First-principles data

ωB97X-D3(BJ) gives the transition state for gas-phase ligand exchange between TiI4 and BCl3 to give TiClI3 and BCl2I (singlet path, step 2 of 2) a magnitude of the imaginary vibrational frequency of 170 cm⁻¹ and an overall charge on the first reactant's atoms by Hirshfeld (stockholder) partitioning of 0.11 e. ωB97X-D3(BJ) predicts that the transition state of the gas-phase insertion WF6 + SiCl2 → W(SiCl2F)F5 (singlet path) has a magnitude of the imaginary vibrational frequency of 159 cm⁻¹ and an overall charge on the first reactant's atoms by Hirshfeld (stockholder) partitioning of 0.02 e. ωB97X-D3(BJ) gives the RuCl2(CO)3 + H → RuCl(CO)3 + HCl abstraction transition state in the gas phase (doublet path) a magnitude of the imaginary vibrational frequency of 618 cm⁻¹, a length of the additional Ru-H bond between the two reactants of 1.62 Å, a Ru-H MBO (additional reactant–reactant bond) of 0.61, an overall charge on the first reactant's atoms by Hirshfeld (stockholder) partitioning of -0.03 e and a total spin population on the atoms of the first reactant of 1.00. ωB97X-D3(BJ) gives the transition state of the gas-phase oxidative addition MoCp2 + NH3 → MoH(NH2)Cp2 (singlet path) a magnitude of the imaginary vibrational frequency of 1240 cm⁻¹ and an overall charge on the first reactant's atoms by Hirshfeld (stockholder) partitioning of 0.15 e. ωB97X-D3(BJ) gives the gas-phase TS connecting the reactants WCl$_{5}$ and cyclo[NHSiH$_{2}$NHSiH$_{2}$] with the product W(NHSiH$_{2}$NHSiH$_{2}$Cl)Cl$_{4}$ (doublet path; second reactant: a molecular model of a silazane ring of two Si; surface modeled: silicon nitride) a magnitude of the imaginary vibrational frequency of 122 cm⁻¹, an overall charge on the first reactant's atoms by Hirshfeld (stockholder) partitioning of -0.03 e and a total spin population on the atoms of the first reactant of 0.99. ωB97X-D3(BJ) predicts that the transition state for the gas-phase ligand-exchange reaction SiH$_{2}$I$_{2}$ + Al(CH$_{3}$)$_{3}$ → SiHI$_{2}$CH$_{3}$ + AlH(CH$_{3}$)$_{2}$ (singlet path) has a magnitude of the imaginary vibrational frequency of 144 cm⁻¹, a length of the additional Si-Al bond between the two reactants of 2.60 Å, a Si-Al MBO (additional reactant–reactant bond) of 0.28 and an overall charge on the first reactant's atoms by Hirshfeld (stockholder) partitioning of -0.10 e. ωB97X-D3(BJ) gives the transition state of the gas-phase protolysis SiH2Cl2 + CH3OH → SiHCl2OCH3 + H2 (singlet path) a magnitude of the imaginary vibrational frequency of 1307 cm⁻¹, a length of the additional Si-H bond between the two reactants of 1.88 Å, a Si-H MBO (additional reactant–reactant bond) of 0.18 and an overall charge on the first reactant's atoms by Hirshfeld (stockholder) partitioning of -0.17 e. ωB97X-D3(BJ) gives the transition state of the gas-phase oxidative addition Rh(acac) + H2 → RhH2(acac) (triplet path, step 2 of 2; acac: acetylacetonate) a magnitude of the imaginary vibrational frequency of 100 cm⁻¹, an overall charge on the first reactant's atoms by Hirshfeld (stockholder) partitioning of 0.15 e and a total spin population on the atoms of the first reactant of 1.92. ωB97X-D3(BJ) predicts that the transition state of the gas-phase reaction Hf(CH3O)3Cp + SiF(OH)(OSiH3)2 → Hf(OSiF(OSiH3)2)(CH3O)3 + CpH (singlet path; second reactant: a molecular model of a silanol beside a fluoride; surface modeled: silica) has a magnitude of the imaginary vibrational frequency of 1240 cm⁻¹ and an overall charge on the first reactant's atoms by Hirshfeld (stockholder) partitioning of 0.09 e. ωB97X-D3(BJ) predicts that the transition state of the gas-phase reaction MoH2Cp2 + Si(NH2)4 → MoH2(NHSi(NH2)3)Cp + CpH (singlet path; second reactant: a molecular model of an amino group; surface modeled: silicon nitride) (remark: another of the model's groups binds in the highest saddle, which may lie too low) has a magnitude of the imaginary vibrational frequency of 1217 cm⁻¹, a length of the additional Mo-N bond between the two reactants of 2.30 Å, a Mo-N MBO (additional reactant–reactant bond) of 0.41 and an overall charge on the first reactant's atoms by Hirshfeld (stockholder) partitioning of -0.09 e. ωB97X-D3(BJ) predicts that the transition state of the gas-phase protolysis Ru(C2H5)Cp(CO)2 + HI → Ru(C2H5)I(CO)2 + CpH (singlet path) has a magnitude of the imaginary vibrational frequency of 420 cm⁻¹ and an overall charge on the first reactant's atoms by Hirshfeld (stockholder) partitioning of 0.51 e. ωB97X-D3(BJ) gives the transition state for the gas-phase ligand-exchange reaction TaI$_{5}$ + AlH$_{3}$ → TaHI$_{4}$ + AlH$_{2}$I (singlet path, step 2 of 2) a magnitude of the imaginary vibrational frequency of 132 cm⁻¹, a length of the additional Ta-Al bond between the two reactants of 3.18 Å, a Ta-Al MBO (additional reactant–reactant bond) of 0.23, a length of the additional I-Al bond between the two reactants of 2.94 Å, an I-Al MBO (additional reactant–reactant bond) of 0.32 and an overall charge on the first reactant's atoms by Hirshfeld (stockholder) partitioning of 0.14 e. ωB97X-D3(BJ) gives the transition state for formation of Ta(SiCl$_{3}$)Br$_{4}$ and HBr from TaBr$_{5}$ and SiHCl$_{3}$ by homogeneous vapor-phase silylation (singlet path) a magnitude of the imaginary vibrational frequency of 79 cm⁻¹, a length of the additional Ta-Cl bond between the two reactants of 3.01 Å, a Ta-Cl MBO (additional reactant–reactant bond) of 0.24 and an overall charge on the first reactant's atoms by Hirshfeld (stockholder) partitioning of 0.00 e. ωB97X-D3(BJ) predicts that the abstraction TS for Al(C$_{2}$H$_{5}$)$_{3}$(g) + OH(g) → Al(C$_{2}$H$_{4}$)(C$_{2}$H$_{5}$)$_{2}$(g) + H$_{2}$O(g) (doublet path) has a magnitude of the imaginary vibrational frequency of 1232 cm⁻¹, a length of the additional Al-O bond between the two reactants of 1.87 Å, an Al-O MBO (additional reactant–reactant bond) of 0.72, an overall charge on the first reactant's atoms by Hirshfeld (stockholder) partitioning of 0.09 e and a total spin population on the atoms of the first reactant of 0.90. ωB97X-D3(BJ) predicts that the transition state of the gas-phase insertion Si(CH3)3(N(CH3)2) + SiCl2 → CH3N(CH3)Si(CH3)2SiCl2CH3 (singlet path) has a magnitude of the imaginary vibrational frequency of 324 cm⁻¹ and an overall charge on the first reactant's atoms by Hirshfeld (stockholder) partitioning of 0.19 e. ωB97X-D3(BJ) gives the activated complex of the insertion Zn(CH$_{3}$)$_{2}$(g) + SiF$_{2}$(g) → Zn(SiF$_{2}$CH$_{3}$)(CH$_{3}$)(g) (singlet path) a magnitude of the imaginary vibrational frequency of 174 cm⁻¹ and an overall charge on the first reactant's atoms by Hirshfeld (stockholder) partitioning of 0.13 e.